{"compound": "Ca2CuPS", "space_group": "P6_3/mmc", "method": "hybrid DFT (HSE06)", "computed bandgap [eV]": 0.8}
{"compound": "Mg2PdH6", "space_group": "Fm-3m", "method": "DFT (r2SCAN)", "computed bandgap [eV]": 0.0}
{"compound": "Lu3In2Ga7O18", "space_group": "Cm", "method": "DFT (r2SCAN)", "computed bandgap [eV]": 2.8}
{"compound": "BaNiO2", "space_group": "Cmcm", "method": "hybrid DFT (HSE06)", "computed bandgap [eV]": 3.7}
{"compound": "calcium chloride hydroxide", "space_group": "P6_3mc", "method": "hybrid DFT (HSE06)", "computed bandgap [eV]": 7.0}
{"compound": "Pa2HO3", "space_group": "P-4m2", "method": "DFT (r2SCAN)", "computed bandgap [eV]": 0.0}
{"compound": "Cs3KAu4", "space_group": "Im-3m", "method": "r2SCAN+rVV10", "computed bandgap [eV]": 0.4}
{"compound": "ScGeS3", "space_group": "C2/m", "method": "r2SCAN+rVV10", "computed bandgap [eV]": 1.1}
{"compound": "HgF2·H2O", "space_group": "Cm", "system": "start: r²SCAN", "method": "GW (G0W0 from r2SCAN)", "computed bandgap [eV]": 4.8}
{"compound": "MgZnSi2O6", "space_group": "Pbcn", "method": "an optimally tuned hybrid with spin-orbit coupling", "computed bandgap [eV]": 7.7}
{"compound": "Nb2OsIrSn2", "space_group": "R3m", "method": "DFT (LDA)", "computed bandgap [eV]": 0.0}
{"compound": "Ta2W5Ru", "space_group": "Fmmm", "method": "DFT-PBE", "computed bandgap [eV]": 0.0}
{"compound": "LaIBr2", "space_group": "P2_1/m", "method": "DD-RSH-CAM with spin-orbit coupling", "computed bandgap [eV]": 4.4}
{"compound": "Sr3Al2O6", "space_group": "I4/mmm", "method": "hybrid DFT (HSE06)", "computed bandgap [eV]": 3.6, "lab value": "Sr3Al2O6 (Pa-3): band gap = 6.3 eV"}
{"compound": "Bi2Ti3As2O12", "space_group": "R3", "method": "G0W0 with spin-orbit coupling", "computed bandgap [eV]": 3.8}
{"compound": "anhydrite (CaSO4)", "space_group": "Cmcm", "method": "hybrid DFT (HSE06)", "computed bandgap [eV]": 8.1}